PBE+D3(BJ) gives LuLaTe6 [Amm2] (+1.2% strain applied along the [100] axis) a longest distance from Lu to its first shell of neighbours of 3.272 Å and a mean transverse strain of -0.451 %.